When La2Zn3 (space group Cmcm) is calculated with r2SCAN, the shear modulus is 17.8 GPa, the Young's modulus is 47.2 GPa, the Poisson ratio is 0.32, the density is 6.46 g/cm³, the hydrostatic bulk modulus is 42.0 GPa and the universal anisotropy index is 1.2.
We ran HSE06 on Nd3BeCrS7 (space group P63) (remark: 4f levels left out) and found that its calculated band gap is 2.11 eV.
When InMoO4 (space group P-3m1) is calculated with r2SCAN+U, the calculated band gap is 3.42 eV.
When V2Mo4Ga3C3 (space group C2/c) is calculated with r2SCAN, the states at the Fermi level per eV per atom of its element (V 3d) is 1.19, the states at the Fermi level per eV per atom of its element (Mo 4d) is 1.00, the states at the Fermi level per eV per atom of its element (Ga 4s) is 0.041, the states at the Fermi level per eV per atom of its element (Ga 4p) is 0.14 and the states at the Fermi level per eV per atom of its element (C 2p) is 0.070.
We ran r2SCAN shifted to the HSE06 gap + SOC on Pb2GeF8 (space group C2/m) and found that its onset of direct absorption at 1 per μm is 5.86 eV, its calculated onset above band gap is 0.15 eV, its onset of direct absorption at 10 per μm is 5.94 eV, its direct absorption at 589 nm is 0.00 per μm and its efficiency of an ideal solar cell 0.5 μm thick by direct absorption is 0.0 %.
We ran r2SCAN on Co3SnN (space group Fd-3m) and found that its nearest neighbours (Co–N) is 1.87 Å and its nearest neighbours (Co–Sn) is 2.56 Å.
We ran r2SCAN on the 189Os Mössbauer spectrum of RaFeOsO6 (space group P312) and found that its isomer shift against a source of ¹⁸⁹Ir (Os) is -1.80 mm/s.
We ran r2SCAN+rVV10 on (H3O)In(HPO3)2 (space group P63mc) and found that its hole mass (in the ab plane) is 1.9 m_e.
When Sc2GaAs (space group Cmcm) is calculated with r2SCAN, the absorption of a small sphere in water (400 to 700 nm) is 15 μm²/μm³ and the absorption of a small sphere in water (700 to 1350 nm) is 5.7 μm²/μm³.
When Sc8Pd2Pt (space group C2/m) is calculated with r2SCAN, the resistivity times mean free path along worst axis is 68.5 ×10⁻¹⁶ Ω m² and the spin polarisation of current is 13 %.
When LaHfCo6B4 (space group Pmmm) is calculated with r2SCAN, the electrons per atom (filled shells, La 5d) is 2.5, the band centre from the Fermi level (filled shells, La 5d) is -3.40 eV, the electrons per atom (filled shells, La 4f) is 0.3, the band centre from the Fermi level (filled shells, La 4f) is -2.02 eV, the electrons per atom (filled shells, Hf 5d) is 2.9 and the band centre from the Fermi level (filled shells, Hf 5d) is -3.08 eV.
When γ-Cu3Sn is calculated with r2SCAN, the nearest neighbours (Cu–Cu) is 2.63 Å and the nearest neighbours (Cu–Sn) is 2.63 Å.